We ran r2SCAN on HSE06 geometries on N_i in wurtzite gallium(III) nitride (charge +1, spin 1, about Cs symmetry, nucleus: Ga with 4 N at 1.92 to 1.95 Å, 4.58 Å from the atom with the most spin, mean of 2 alike) and found that its ⁶⁹Ga quadrupolar coupling constant CQ is -6.69 MHz and its integrated spin magnetization in the atom's Voronoi volume is 0.004 electrons.